Formula	Space group	System	Theory	Substitution energy [eV]
trigonal SSeZr	P3m1	N_Se (site 5 of 5), substituted fraction x = 1/15	rVV10	0.69